Computed values

We ran LAK on r2SCAN geometries on an O atom (bonded to 3 In; 2.82 Å from the defect) at an O vacancy holding two H (charge +2; as one H on metal and a hydroxyl; the missing O was bonded to 3 Ga; nearest metals Ga at 1.8 Å, Ga at 2.4 Å, Ga at 2.8 Å, Ga at 2.9 Å and Ga at 3.1 Å) in amorphous In-Ga-Zn-O (In:Ga:Zn = 1:4:1) (remark: such values missed their lab check; a learned potential made the glass) and found that its quadrupole coupling C_Q of ¹⁷O is 5.76 MHz.